Within a dielectric-dependent hybrid with spin–orbit coupling, a SrSnO₃/LaLuO₃ heterostructure grown on BaSnO₃(001) (remark: this method failed a lab check: barrier for electrons) is found to have a conduction-band offset (LaLuO₃ minus SrSnO₃) of 3.533 eV.
the tetragonal InGaSb₂ (100) [zincblende (110)]/chalcopyrite AgAlTe₂ (110) interface, lattice match 4 was studied in r2SCAN+rVV10 with dielectric-dependent hybrid r2SCAN band edges (remark: this method missed its lab check), where its valence-band offset (InGaSb₂ minus AgAlTe₂) equals 1.09 eV and its conduction-band offset (InGaSb₂ minus AgAlTe₂) equals -1.14 eV.
Within r2SCAN+rVV10, cubic CdS (110) grown on monoclinic Al₂Ge₂O₇ (110) is found to have an ideal work of separation (W_sep) of 0.70 J m⁻², a d_min (film–substrate) of 2.19 Å and an interface dipole of -0.42 eV.
cubic Laves phase YPt₂ (111) grown on monoclinic ZnV₂O₆ (10-1) was studied in r2SCAN+rVV10 (remark: this method failed a lab check: work of separation), where its ideal work of separation (W_sep) equals 2.92 J m⁻².
Within r2SCAN+rVV10, cubic Sc₃InN (100) grown on hexagonal CaAgAs (10-10) is found to have a d_min (film–substrate) of 2.68 Å and an interface dipole of -0.19 eV.
Within r2SCAN+rVV10, the monolayer BiOI/PtTe₂ interface is found to have an unrelaxed work of separation W_sep of 0.231 J m⁻², an equilibrium interlayer distance d_eq of 3.664 Å, a contact work function of 4.396 eV and a sheet-induced vacuum level shift of 0.126 eV.
Within r2SCAN+rVV10, tetragonal CuAlS₂ (101) grown on tetragonal Zr₃GeO₈ (103) is found to have an ideal work of separation (W_sep) of 1.27 J m⁻², a d_min (film–substrate) of 1.74 Å and an interface dipole of 0.06 eV.
Within r2SCAN+rVV10 with HSE06 band edges, the cubic MgSe (100)/orthorhombic antiperovskite Ba₃GeO (010) interface is found to have a valence-band offset (MgSe minus Ba₃GeO) of -2.27 eV and a conduction-band offset (MgSe minus Ba₃GeO) of -0.31 eV.
the Hf-terminated SrHfO₃ (101) (orthorhombic perovskite structure)/Ta (110) interface was studied in r2SCAN+rVV10, where its interlayer distance at the interface equals 2.24 Å.
the tetragonal ZnSnP₂ (110)/tetragonal CuAlSe₂ (110) interface was studied in r2SCAN+rVV10 (remark: not checked against measurements), where its valence-band offset (ZnSnP₂ minus CuAlSe₂) equals -0.05 eV and its conduction-band offset (ZnSnP₂ minus CuAlSe₂) equals -0.28 eV.
α-Pt₂Si (101) grown on orthorhombic SrSi₆N₈ (010) was studied in r2SCAN+rVV10, where its d_min (film–substrate) equals 2.17 Å and its interface dipole equals -0.15 eV.
δ-Ni₂Si (100) grown on orthorhombic BaSi₂O₅ (100) was studied in r2SCAN+rVV10, where its d_min (film–substrate) equals 2.02 Å and its interface dipole equals 2.70 eV.
Within r²SCAN, type-B NiSi₂(111)/Si(111) interface with C substituted for Si (sheet concentration of 1.95×10¹⁴ atoms/cm²) (remark: another sort of site lies lower; a lone dopant may differ; an idealized interface; this method failed its lab check) is found to have a substitutional impurity energy on the nickel site in the bulk region of NiSi₂, referenced to the principal interface site of 1.59 eV and a substitutional impurity energy on the silicon site in the bulk region of NiSi₂, referenced to the principal interface site of 2.16 eV.
Aea2 Si2CN4(100) on Im-3m Ta(100) was studied in r2SCAN+rVV10 (remark: an idealized interface; this method failed its lab check), where its inverse areal capacitance of the interface with ions held fixed equals -3.1 m²/F and its EOT increase with ions held fixed equals -1.1 Å.
a β-Ga₂O₃/β-Al₁.₂₅In₀.₅Ga₀.₂₅O₃ heterostructure grown on β-Ga₂O₃(010) was studied in a dielectric-dependent hybrid with spin–orbit coupling (remark: this method failed a lab check: barrier for holes), where its valence-band offset (β-Ga₂O₃ minus β-Al₁.₂₅In₀.₅Ga₀.₂₅O₃) equals 0.121 eV.
an amorphous Al₀.₉La₀.₁O₁.₅/monolayer MoS₂ gate stack was studied in dielectric-dependent PBE0 (remark: a learned potential made the glass; this method failed its lab check), where its theoretical band-gap energy of the gate insulator equals 7.064 eV.